Computed values

- Ir (Fm$\bar{3}$m, cubic), suspended 0.43 nm diameter [100]-oriented nanowire, 4 atoms per repeat: r2SCAN meta-GGA (remark: this method missed its lab check on elements' work functions; magnetic here, unlike the bulk, perhaps spuriously) work function 4.92 eV
- O-covered Ru(0001) at a coverage of 4.0 O atoms/nm², starting from the clean surface, 0.76 nm² cell: rev-vdW-DF2//r²SCAN+rVV10 (remark: r2SCAN+rVV10 missed its lab check on level shifts) work function 5.43 eV, change in work function from the unmodified surface 0.19 eV
- Cu (Fm$\bar{3}$m, cubic), self-supporting film (orientation (111), thickness 0.21 nm), 1 atomic layer: RPBE on rescaled r²SCAN geometries (remark: this method missed its lab check on elements' work functions) work function 4.69 eV
- clean (110) facet of Mo, full inhibitor layer of 1-octanethiol (bound by OctSH → C8H17S* + ½ H2), 1.54 nm² cell, 5.9 molecules per nm²: r²SCAN+rVV10 work function 2.61 eV
- RuAl (Pm$\bar{3}$m, cubic), suspended 1.47 nm diameter [100]-oriented nanowire, 38 atoms per repeat, as Al19Ru19: PBEsol on rescaled r²SCAN geometries (remark: this method missed its lab check on elements' work functions) work function 4.36 eV